First-principles data

In2CuLiTe4 (I-42m) by HSE06 => calculated smallest direct gap 1.190 eV, hole mass (harmonic mean over directions) 0.287 m_e
AlInPAs (P3m1), +1.5% shear, axes [1-100] and [0001] by GGA-PBEsol => calculated smallest direct gap 0.859 eV
β-SrCN2 by r²SCAN0 => calculated smallest direct gap 6.241 eV
CaAg2GeS4 (I222), +0.75% uniaxial strain along [100] by evGW0@r²SCAN => calculated smallest direct gap 2.175 eV